TiVSn2S8 (space group C2/m), neutral vanadium self-interstitial, calculated in a cell of 24 atoms | DFT-PBEsol | average DOS within approximately ±0.4 eV of the Fermi level: 0.475 states/eV per atom | spin polarisation in the vicinity of the Fermi level: 52.85 % | M_tot per cell: 6.198 μB | largest atomic spin magnetic moment: 2.077 μB
In4AlGa3S6Se2, freestanding sheet | TPSS (remark: doubtful: it includes the strain energy of another functional's geometry) | enthalpy of mixing from the two-dimensional end members In2Ga2S3Se and In2Al2S3Se of the same structure type: -3.260 meV atom⁻¹